DFT results

tetragonal YbTaRu2 (P4/mmm) | DFT-r2SCAN | reflectance (450 nm): 51 % | reflectance (550 nm): 53 % | reflectance (633 nm): 55 % | reflectance (650 nm): 54 %
tetragonal Ni8In2As (P4/mmm) | DFT-r2SCAN | magnetisation: 0.044 T | spin polarisation at Fermi level: -61 %
hexagonal ErMgPd (P-62m) | DFT-r2SCAN | resistivity times mean free path along worst axis: 26.9 ×10⁻¹⁶ Ω m²
monoclinic KFeGe2O6 (C2/c) | r2SCAN+U shifted to the HSE06 gap | refractive index at 589 nm (at 4° from c): 1.84 | refractive index at 589 nm (along b): 1.90 | refractive index at 589 nm (nearly perpendicular to the bc plane): 1.92